Computed values

We ran r2SCAN+rVV10 on the 8-cation-layer free-standing (110) slab of α-PbO2-structured GeO2 (Pbcn) (indexing cell: 4.3 × 5.3 × 4.8 Å, adsorbates: none) (remark: not checked against measurements) and found that its mean cation Bader charge in cation layer 1 (counted from the surface, mean of both faces) is 2.52 e, its mean cation Bader charge in cation layer 2 (counted from the surface, mean of both faces) is 2.59 e, its mean cation Bader charge in cation layer 3 (counted from the surface, mean of both faces) is 2.59 e and its mean cation Bader charge in cation layer 4 (counted from the surface, mean of both faces) is 2.59 e.